Computed values

## rhombohedral La2NiTe (space group No. 166), on the lattice of La2PtTe
r²SCAN results
mean NN distance: 3.072 Å
average distance from the Ni site to its 6 nearest neighbors: 2.977 Å

## monoclinic Mg2O8PbSnZn2 (space group No. 12)
r²SCAN results
wavenumber of the lowest-lying optical phonon at the Brillouin zone centre (negative if imaginary): 84.62 1/cm

## hexagonal NSnTi2 (space group No. 194)
GGA-PBEsol results
bulk modulus B_0: 146 GPa

## tetragonal AuCMnSc2 (space group No. 123)
GGA-PBEsol results
remark: not the ground state
E_form: -0.6 eV per atom

## tetragonal CGe4Si5 (space group No. 119)
GFN1-xTB (tight binding) results
single-crystal elastic constant C33: 138.7 GPa
single-crystal elastic constant C44: 53.45 GPa
Voigt-Reuss-Hill Poisson ratio ν_VRH: 0.291
Vickers hardness H_V from an empirical formula: 6.959 GPa
longitudinal wave speed c_L in a polycrystal: 6.538 km/s
transverse wave speed c_T in a polycrystalline solid: 3.551 km/s

## orthorhombic La2O5Se (space group No. 39)
r²SCAN+rVV10 results
mean atomic volume: 16 Å^3/atom

## tetragonal ordered Ba4GeAs0.5P0.5 (space group No. 139)
GGA-PBEsol results
longitudinal wave speed c_L in a polycrystal: 2.878 km/s
transverse wave speed c_T in a polycrystalline solid: 1.435 km/s
θ_D^el: 141.5 K

## monoclinic AlAsIn4N2Sb2 (space group No. 8)
GAM results
remark: doubtful: it includes the strain energy of another functional's geometry
E_form: 0.3 eV per atom